{"compound": "BaMo0.5Sn0.5(PO4)2", "space_group": "P-1, No. 2", "system": "disordered solid solution", "method": "HSE06", "calculated E_gap [eV]": 2.08}